First-principles data

Compound	Symmetry	Functional	Result
orthorhombic BaCuLaS2Se	Cmcm, no. 63	r²SCAN+rVV10 shifted to the HSE06 gap	static index of refraction (electronic only) 2.43; ε∞ 5.91; RI at 589 nm 2.60; double refraction at long wavelengths 0.100; 589 nm birefringence 0.114; threshold energy for direct absorption of 1 per micrometer 2.61 eV
rhombohedral Cl2FrTl	R-3m, no. 166	r²SCAN+rVV10 shifted to the HSE06 gap	static index of refraction (electronic only) 1.81; ε∞ 3.29; RI at 589 nm 1.86; double refraction at long wavelengths 0.017; 589 nm birefringence 0.018; constringence 27
triclinic AsBaBiO5	P-1, no. 2	r²SCAN shifted to the HSE06 gap with spin–orbit coupling	static index of refraction (electronic only) 1.91; ε∞ 3.65; RI at 589 nm 1.96; double refraction at long wavelengths 0.067; 589 nm birefringence 0.080; constringence 27
monoclinic Fe2I8In	Cm, no. 8	r²SCAN+U+rVV10 shifted to the HSE06 gap	static index of refraction (electronic only) 2.37; ε∞ 5.60; RI at 589 nm 2.60; double refraction at long wavelengths 0.201; 589 nm birefringence 0.469; threshold energy for direct absorption of 1 per micrometer 1.47 eV
orthorhombic CsLiO4Y2	Cmcm, no. 63	r²SCAN shifted to the HSE06 gap	static index of refraction (electronic only) 1.89; ε∞ 3.55; RI at 589 nm 1.92; double refraction at long wavelengths 0.030; 589 nm birefringence 0.033; constringence 42
CH5N3	P212121	r²SCAN+rVV10 shifted to the HSE06 gap	static index of refraction (electronic only) 1.67; ε∞ 2.78; RI at 589 nm 1.69; double refraction at long wavelengths 0.178; 589 nm birefringence 0.192; constringence 45
monoclinic CdCsRbSn	P21/m, no. 11	r²SCAN shifted to the HSE06 gap	static index of refraction (electronic only) 3.17; ε∞ 10.0; RI at 589 nm 3.74; double refraction at long wavelengths 0.647; 589 nm birefringence 1.576; threshold energy for direct absorption of 1 per micrometer 0.84 eV
monoclinic Br6GeHf	C2/m, no. 12	r²SCAN+rVV10 shifted to the HSE06 gap	static index of refraction (electronic only) 2.26; ε∞ 5.10; RI at 589 nm 2.41; double refraction at long wavelengths 0.222; 589 nm birefringence 0.330; constringence 9.5
AgAlGeO4	I-4	r²SCAN shifted to the HSE06 gap	static index of refraction (electronic only) 1.70; ε∞ 2.89; RI at 589 nm 1.72; double refraction at long wavelengths 0.008; 589 nm birefringence 0.009; constringence 42
K2Cd3Ge2S8	C2	r²SCAN+rVV10 shifted to the HSE06 gap	static index of refraction (electronic only) 2.23; ε∞ 4.97; RI at 589 nm 2.34; double refraction at long wavelengths 0.157; 589 nm birefringence 0.175; constringence 15
orthorhombic CuFe2S3	-	r²SCAN shifted to the HSE06 gap	static index of refraction (electronic only) 3.14; ε∞ 9.87; RI at 589 nm 4.28; double refraction at long wavelengths 0.147; 589 nm birefringence 0.590; threshold energy for direct absorption of 1 per micrometer 2.07 eV
Ag3IrF7	Cm	r²SCAN shifted to the HSE06 gap	static index of refraction (electronic only) 1.94; ε∞ 3.76; RI at 589 nm 2.22; double refraction at long wavelengths 0.131; 589 nm birefringence 0.489; threshold energy for direct absorption of 1 per micrometer 1.80 eV